Calculated properties

According to r2SCAN+rVV10, a short-circuited TiN(001)/KNbO$_3$(001)/TiN(001) heterostructure with KNbO$_3$ in the tetragonal P4mm phase (16 cation planes thick, ending in NbO2 below and KO above, rock-salt TiN strained to fit the film, started as one domain, polarized away from the top interface) (remark: not checked against measurements; the electrode is strained by up to 6.0%; sensitive to the k-mesh; carriers spilled into the film in r2SCAN+rVV10, so barriers and fields reflect a pinned band edge, not the interface) has an out-of-plane internal field E$_{int}$ in the film (positive if parallel to the polarization) of 0.3 MV/cm.

At the PBEsol on r2SCAN+rVV10 geometries level, a ferroelectric Pca2_1 HfO$_2$(001) film sandwiched between Mo(110) electrodes under short-circuit conditions (8 cation planes thick, bcc Mo strained to fit the film, abrupt single-domain model, polarization counted from cubic fluorite, with 1/2 H added for each outermost cation at its top interface, polarized away from the top interface) (remark: not checked against measurements) shows an out-of-plane internal field E$_{int}$ in the film (positive if parallel to the polarization) of 3.0 MV/cm.

According to RPBE on r2SCAN+rVV10 geometries, a polar tetragonal (P4mm) BaTiO$_3$(001) slab between the (001) faces of two short-circuited platinum electrodes (17 cation planes, TiO$_2$-terminated, fcc Pt strained to the film, abrupt single-domain model, Al in place of all the outermost cations at the top interface, polarized toward the top interface) (remark: not checked against measurements; carriers spilled into the film in r2SCAN+rVV10, so barriers and fields reflect a pinned band edge, not the interface) has an out-of-plane internal field E$_{int}$ in the film (positive if parallel to the polarization) of -1.6 MV/cm.

According to PBEsol on r2SCAN+rVV10 geometries, a ferroelectric Pca2_1 Hf$_{0.5}$Zr$_{0.5}$O$_2$(001) film sandwiched between N-terminated TiN(111) electrodes under short-circuit conditions (film: 8 cation layers of ordered alloy, electrodes: rock-salt TiN strained to film, model: abrupt and single-domain, P reference: cubic fluorite, top interface: 1/2 O added per outermost cation, P direction: toward top) (remark: not checked against measurements; an electrode reconstructed) has an out-of-plane internal field E$_{int}$ in the film (positive if parallel to the polarization) of 2.2 MV/cm.

At the LDA on r2SCAN+rVV10 geometries level, a short-circuited TiC(110)/wurtzite AlN(0001)/TiC(110) capacitor (thickness 8 cation planes, NaCl-type TiC strained to the film, monodomain) (remark: not checked against measurements; an electrode reconstructed; an interface reacted) shows an out-of-plane internal field E$_{int}$ in the film (positive if parallel to the polarization) of -2.4 MV/cm.

According to RPBE on r2SCAN+rVV10 geometries, a short-circuited capacitor of tetragonal P4mm PbZr$_{0.5}$Ti$_{0.5}$O$_3$(001) with Ir-terminated IrAl(001) electrodes (16 cation planes thick, ending in (Zr,Ti)O2 below and PbO above, ordered alloy, CsCl-type IrAl strained to fit the film, abrupt single-domain model, polarized away from the top interface) (remark: not checked against measurements; the electrode is strained by up to 5.7%; carriers spilled into the film in r2SCAN+rVV10, so barriers and fields reflect a pinned band edge, not the interface) has an out-of-plane internal field E$_{int}$ in the film (positive if parallel to the polarization) of -4.5 MV/cm.

According to TASK on r2SCAN+rVV10 geometries, a shorted capacitor of polar (Pca21) Hf0.5Zr0.5O2 (001) between Si-ended CoSi2(001) electrodes (8 cation planes thick, ordered alloy, fluorite-type CoSi2 strained to fit the film, abrupt single-domain model, polarization counted from cubic fluorite, with 1/2 N added for each outermost cation at its top interface, polarized away from the top interface) (remark: not checked against measurements; the electrode is strained by up to 5.1%) has an out-of-plane internal field E$_{int}$ in the film (positive if parallel to the polarization) of 2.6 MV/cm.

According to PBEsol on r2SCAN+rVV10 geometries, a ferroelectric Pca2_1 ZrO$_2$(001) film sandwiched between Ti-terminated TiN(111) electrodes under short-circuit conditions (8 cation planes thick, rock-salt TiN strained to fit the film, abrupt single-domain model, polarization counted from cubic fluorite, with 1/2 O added for each outermost cation at its top interface, polarized toward the top interface) (remark: not checked against measurements) has an out-of-plane internal field E$_{int}$ in the film (positive if parallel to the polarization) of -2.6 MV/cm.

According to PBEsol on r2SCAN+rVV10 geometries, a shorted capacitor of wurtzite Al0.86B0.14N (0001) between Pt(111) electrodes (8 cation planes thick, ordered alloy with zigzag chains of the rarer cation, fcc Pt strained to fit the film, abrupt single-domain model) (remark: not checked against measurements; an electrode reconstructed) has an out-of-plane internal field E$_{int}$ in the film (positive if parallel to the polarization) of -0.2 MV/cm.

At the TASK on r2SCAN+rVV10 geometries level, FE Hf$_{0.5}$Zr$_{0.5}$O$_2$(111) (Pca2_1) between (111)-oriented platinum plates with no voltage across them (10-cation-plane slab with ordered cations, fcc Pt epitaxially strained to the slab, atomically abrupt contacts, no domain walls, zero of polarization at cubic fluorite) (remark: not checked against measurements; an electrode reconstructed) shows an out-of-plane internal field E$_{int}$ in the film (positive if parallel to the polarization) of -0.2 MV/cm.

At the TASK on r2SCAN+rVV10 geometries level, a zero-bias junction of w-AlN(0001) with Ti-terminated TiN(111) on both sides (8 cation planes thick, rock-salt TiN strained to fit the film, abrupt single-domain model, with 1 N added for each outermost cation at its top interface, polarized toward the top interface) (remark: not checked against measurements) shows an out-of-plane internal field E$_{int}$ in the film (positive if parallel to the polarization) of 5.9 MV/cm.

At the PBEsol on r2SCAN+rVV10 geometries level, a ferroelectric Pca2_1 ZrO$_2$(111) film sandwiched between Ru(0001) electrodes under short-circuit conditions (6 cation planes thick, hcp Ru strained to fit the film, abrupt single-domain model, polarization counted from cubic fluorite, with 1/2 O removed and 1/2 F added for each outermost cation at its top interface, polarized away from the top interface) (remark: not checked against measurements) shows an out-of-plane internal field E$_{int}$ in the film (positive if parallel to the polarization) of 2.8 MV/cm.

According to LDA on r2SCAN+rVV10 geometries, a shorted capacitor of polar (Pca21) Hf0.5Zr0.5O2 (001) between RuAl(110) electrodes (8 cation planes thick, ordered alloy, CsCl-type RuAl strained to fit the film, abrupt single-domain model, polarization counted from cubic fluorite, with 1 O added for each outermost cation at its top interface, polarized toward the top interface) (remark: not checked against measurements) has an out-of-plane internal field E$_{int}$ in the film (positive if parallel to the polarization) of -0.2 MV/cm.

At the r2SCAN+rVV10 level, a parallel-plate capacitor of wurtzite-type Al$_{0.67}$Sc$_{0.33}$N(0001) with both Pt(111) plates grounded (8 cation planes thick, ordered alloy with zigzag chains of the rarer cation, fcc Pt strained to fit the film, single domain, with 1/3 O added for each outermost cation at its top interface, polarized away from the top interface) (remark: not checked against measurements; an interface reacted) shows an out-of-plane internal field E$_{int}$ in the film (positive if parallel to the polarization) of 4.1 MV/cm.

According to PBEsol on r2SCAN+rVV10 geometries, a polar tetragonal (P4mm) PbZr$_{0.5}$Ti$_{0.5}$O$_3$(001) slab between the (001) faces of two short-circuited rhodium electrodes (16 cation planes thick, ending in (Zr,Ti)O2 below and PbO above, ordered alloy, fcc Rh strained to fit the film, single domain, polarized away from the top interface) (remark: not checked against measurements; the electrode is strained by up to 6.0%; an interface reacted) has an out-of-plane internal field E$_{int}$ in the film (positive if parallel to the polarization) of -1.4 MV/cm.

According to TASK on r2SCAN+rVV10 geometries, a zero-bias junction of w-Al$_{0.67}$Sc$_{0.33}$N(0001) with Ti-terminated TiN(111) on both sides (8 cation planes thick, ordered alloy with zigzag chains of the rarer cation, rock-salt TiN strained to fit the film, abrupt single-domain model, with Sc in place of all the outermost cations at its top interface, polarized toward the top interface) (remark: not checked against measurements; the electrode is strained by up to 5.6%) has an out-of-plane internal field E$_{int}$ in the film (positive if parallel to the polarization) of 5.7 MV/cm.